Simulation summary

With DD-PBE0 on r2SCAN geometries, we obtain for an extra Mo atom in amorphous Ta2O5 (charge +2, Fermi level at mid-gap, mean over cells' lowest sites) (remark: not checked against measurements; a learned potential made the glass) a solution energy (against a free Mo atom) of -5.72 eV.
Calculations on an extra W atom in amorphous W50Si20N30 (relaxed from the largest voids, mean over sites) with RPBE on r2SCAN geometries (remark: not checked against measurements; a learned potential made the glass; the glass settled further at some sites) yield a solution energy (against bulk W) of 0.61 eV.
With RPBE on rescaled r2SCAN geometries, we obtain for one oxygen atom captured by a single vacancy in Pt (No. 225) (relative to the vacancy-free host, O adjacent to 3 Pt, H2O as O source and H2 as by-product) (remark: not checked against measurements; run without spin, though r2SCAN would give the crystal moments) a solution energy (without zero-point energy) of 3.72 eV and a solution energy (with zero-point energy from r2SCAN) of 3.51 eV.
With optB86b-vdW on r2SCAN geometries, we obtain for aluminum on a lattice site in Hf (No. 194) (remark: not checked against measurements) a solution energy (against bulk Al) of -0.61 eV.
Calculations on Ru interstitial in a-Hf2Si2O5N2 (q = +4, midgap Fermi level, mean over the most stable site in each supercell) with HSE06 on r2SCAN geometries (remark: not checked against measurements; a learned potential made the glass) yield a solution energy (against a free Ru atom) of -0.24 eV.
Calculations on one phosphorus atom captured by a single vacancy in Mo (No. 229) (relative to the vacancy-free host, P adjacent to 14 Mo, PH3 as P source and H2 as by-product) with PBEsol on rescaled r2SCAN geometries (remark: not checked against measurements) yield a solution energy (without zero-point energy) of -0.40 eV and a solution energy (with zero-point energy from r2SCAN) of -0.60 eV.
Calculations on an extra Mo atom in amorphous Nb2O5 (charge +2, Fermi level at mid-gap, mean over cells' lowest sites) with r2SCAN+rVV10 on r2SCAN geometries (remark: not checked against measurements; a learned potential made the glass) yield a solution energy (against bulk Mo) of -1.75 eV and a solution energy (against a free Mo atom) of -7.74 eV.
Calculations on the carbon interstitial in CoAl (No. 221) (lowest-energy site, C coordinated by 2 Co and 4 Al, C from CH4 with H2 as by-product) with PBEsol on rescaled r2SCAN geometries (remark: not checked against measurements; run without spin, though r2SCAN would give the crystal moments) yield a solution energy (without zero-point energy) of 4.77 eV and a solution energy (with zero-point energy from r2SCAN) of 4.25 eV.
Calculations on S bound to the Al vacancy in IrAl (No. 221) (6 Ir and 2 Al around the S atom, energy to form the vacancy counted, S2 gas as the S source, removed Al placed in a pure Al reservoir) with PBEsol on rescaled r2SCAN geometries (remark: not checked against measurements; the real crystal is probably full of vacancies, unlike this ideal one) yield a solution energy (without zero-point energy) of 3.47 eV and a solution energy (with zero-point energy from r2SCAN) of 3.50 eV.
Calculations on a gold-on-silicon substitution in TaSi2 (No. 180) with optB86b-vdW on r2SCAN geometries (remark: not checked against measurements) yield a solution energy (against bulk Au and bulk Si) of 1.35 eV.
With rev-vdW-DF2 on r2SCAN+rVV10 geometries, we obtain for one N2 molecule in organosilicate glass (SiCOH) with CH2 as a quarter of its bridges (modelled as Si32C16O48H32) (at one cell's lowest site, centred 3.25 Å from the nearest atom of the undisturbed glass, closest contact N to H 2.98 Å) (remark: not checked against measurements; the glass is a bond-switching model) a solution energy (from the free gas, negative if bound) of -0.27 eV.
Calculations on C bound to the Al vacancy in NiAl (No. 221) (C next to 5 Ni and 1 Al, host Ni displaced off the lattice sites, including the vacancy's formation, C taken from CH4 with release of H2, removed Al referred to the pure element) with RPBE on rescaled r2SCAN geometries (remark: not checked against measurements) yield a solution energy (without zero-point energy) of 5.23 eV and a solution energy (with zero-point energy from r2SCAN) of 4.69 eV.
Calculations on Cl bound to the Mo vacancy in Mo3Al (No. 223) (3 Al and 6 Mo around the Cl atom, energy to form the vacancy counted, Cl2 gas as the Cl source, removed Mo placed in a pure Mo reservoir) with r2SCAN+rVV10 on rescaled r2SCAN geometries (remark: not checked against measurements) yield a solution energy (without zero-point energy) of 3.73 eV and a solution energy (with zero-point energy from r2SCAN) of 3.75 eV.
With PBEsol on r2SCAN geometries, we obtain for Rh interstitial in a-Ta40W35Si25 (geometry-optimized from the largest cavities, site average) (remark: not checked against measurements; a learned potential made the glass; the glass settled further at some sites) a solution energy (against bulk Rh) of -0.48 eV.
Calculations on H bound to the Pd vacancy in Pd2Si (No. 189) (the lowest of the inequivalent Pd sites, H next to 2 Pd, including the vacancy's formation, H taken from H2 gas, removed Pd referred to the pure element) with r2SCAN (remark: not checked against measurements) yield a solution energy (without zero-point energy) of 1.89 eV and a solution energy (with zero-point energy) of 1.92 eV.
With DD-PBE0 on r2SCAN geometries, we obtain for an interstitial Ca atom in organosilicate glass (SiCOH) with 25% CH2 bridges (q = +1, midgap Fermi level, mean over the most stable site in each supercell) (remark: not checked against measurements; the glass is a bond-switching model) a solution energy (against a free Ca atom) of -1.84 eV.
With r2SCAN, we obtain for Mo interstitial in a-Si4O5N2 (charge state 0, ground-state site in each structural model, averaged over models) (remark: not checked against measurements; a learned potential made the glass) a solution energy (against bulk Mo) of 2.89 eV and a solution energy (against a free Mo atom) of -2.72 eV.
Calculations on Sb interstitial in a-InGaZnO4 (q = +5, midgap Fermi level, mean over the most stable site in each supercell) with PBEsol on r2SCAN geometries (remark: not checked against measurements; a learned potential made the glass) yield a solution energy (against bulk Sb) of -2.15 eV and a solution energy (against a free Sb atom) of -5.25 eV.
With PBEsol on rescaled r2SCAN geometries, we obtain for H bound to the N vacancy in TaN (No. 189) (5 Ta and 2 N around the H atom, energy to form the vacancy counted, H2 gas as the H source, removed N placed in a pure N reservoir) (remark: not checked against measurements) a solution energy (without zero-point energy) of 3.64 eV and a solution energy (with zero-point energy from r2SCAN) of 3.69 eV.
Calculations on interstitial Al in Nb4N3 (I4/mmm) with RPBE on r2SCAN geometries (remark: not checked against measurements) yield a solution energy (against bulk Al) of 4.75 eV.
Calculations on Cl bound to the Al vacancy in RuAl (No. 221) (8 Ru and 6 Al around the Cl atom, energy to form the vacancy counted, Cl2 gas as the Cl source, removed Al placed in a pure Al reservoir) with PBEsol on rescaled r2SCAN geometries (remark: not checked against measurements) yield a solution energy (without zero-point energy) of 3.82 eV and a solution energy (with zero-point energy from r2SCAN) of 3.84 eV.
Calculations on one H2 molecule in amorphous organosilicate dielectric (SiCOH) averaging 0.67 methyl groups per silicon atom (simulated as Si27C18O45H54) (lowest-energy interstitial site of one cell, centre 2.75 Å from the nearest pristine host atom, shortest nonbonded contact H···H 2.59 Å) with PBE0-D3(BJ) on r2SCAN+rVV10 geometries (remark: not checked against measurements; the glass is a bond-switching model) yield a solution energy (from the free gas, negative if bound) of -0.11 eV.
With HSE06 on r2SCAN geometries, we obtain for an added Sn atom in a-SiN:H (H content 20 at.%) (q = +3, midgap Fermi level, mean over the most stable site in each supercell) (remark: not checked against measurements; the glass is a bond-switching model; charge or spin leaves the guest in some cells; the guest binds to a flaw of the glass in some cells) a solution energy (against a free Sn atom) of 2.33 eV.
Calculations on one H2O molecule in densified a-SiO2 (site of lowest insertion energy in one supercell, nearest atom of the unperturbed glass 2.74 Å from its center, tightest contact H–O 2.10 Å) with r2SCAN on r2SCAN+rVV10 geometries (remark: not checked against measurements; the glass is a bond-switching model) yield a solution energy (from the free gas, negative if bound) of -0.40 eV.
With r2SCAN, we obtain for an iridium-on-copper substitution in CuAl2 (No. 140) (remark: not checked against measurements) a solution energy (against bulk Ir and bulk Cu) of -1.66 eV.
With r2SCAN on r2SCAN+rVV10 geometries, we obtain for one H2O molecule in amorphous HfSiO4 (at one cell's lowest site, centred 2.46 Å from the nearest atom of the undisturbed glass, closest contact H to O 1.72 Å) (remark: not checked against measurements; a learned potential made the glass; for the intact gas, which may also react with the glass) a solution energy (from the free gas, negative if bound) of -1.55 eV.
With DD-PBE0 on r2SCAN geometries, we obtain for Al interstitial in a-Nb2O5 (q = +3, midgap Fermi level, mean over the most stable site in each supercell) (remark: not checked against measurements; a learned potential made the glass) a solution energy (against a free Al atom) of -10.48 eV.
Calculations on Pd interstitial in a-Ti42C17N41 (geometry-optimized from the largest cavities, site average) with RPBE on r2SCAN geometries (remark: not checked against measurements; a learned potential made the glass; the glass settled further at some sites) yield a solution energy (against bulk Pd) of 0.59 eV.
With PBEsol on r2SCAN geometries, we obtain for a cobalt-on-nitrogen substitution in HfN (No. 225) (remark: not checked against measurements) a solution energy (against bulk Co and N2) of 5.31 eV.
Calculations on an indium-on-silicon substitution in TiSi2 (No. 70) with r2SCAN (remark: not checked against measurements) yield a solution energy (against bulk In and bulk Si) of 1.76 eV.
With RPBE on r2SCAN geometries, we obtain for a silver-on-titanium substitution in TiN (No. 225) (chemical-potential range limited by precipitation of the pure elements or by vacancies forming spontaneously, without other compounds as competing phases) (remark: not checked against measurements) a solution energy (Ti-rich, Ag from bulk Ag) of 5.43 eV and a solution energy (N-rich, Ag from bulk Ag) of 3.67 eV.
Calculations on an extra Mo atom in amorphous GeSe2 (charge +1, Fermi level at mid-gap, mean over cells' lowest sites) with DD-PBE0 on r2SCAN geometries (remark: not checked against measurements; a learned potential made the glass; the guest binds to a flaw of the glass in some cells; the glass settled further in some cells) yield a solution energy (against a free Mo atom) of -5.33 eV.